Computed values

α-cristobalite SiO2(101) with 4.9 single silanols per nm², reaction O-AlMeCl* + N2O → O-AlCl(OMe)* + N2 (oxidant's insertion; following O-H* + AlMe2Cl → O-AlMeCl* + CH4; the grafted Al is bonded to one O and one OH of the surface), 1.63 nm² cell / r²SCAN+rVV10 / Hirshfeld charge of the reacting C atom (at the transition state): -0.19 e / Hirshfeld charge of the reacting N atom (at the transition state): 0.15 e / Hirshfeld charge of the reacting O atom (at the transition state): -0.14 e / highest occupied level of the slab (after the step, with any gaseous product gone, relative to vacuum): -7.39 eV / lowest unoccupied level of the slab (after the step, with any gaseous product gone, relative to vacuum): -1.70 eV